Simulation summary

Within r²SCAN+rVV10, the band of the bend of OH bonded to Si (mixed with the motion of the slab's own bonds; the higher in wavenumber of 2 such; one mode per cell) at the reacting site before the step O-H* + SiCl4 → O-SiCl3* + HCl on amorphous SiO2 with 4.1 OH per nm² (1.5 nm² cell) (remark: not checked against measurements; one small patch, and a learned potential made the glass; less sure, as it couples to atoms that were held) is found to have an out-of-plane IR intensity per cell of 79 km/mol.